r2SCAN run on Ag at the Σ13 (510) symmetric tilt boundary with a [001] tilt axis in bcc molybdenum, solute coverage 1.32 atoms/nm² (remark: this method missed its lab check) finished: impurity segregation energy at its preferred segregation site, relative to its preferred site in bulk molybdenum (negative if bound) = -1.19 eV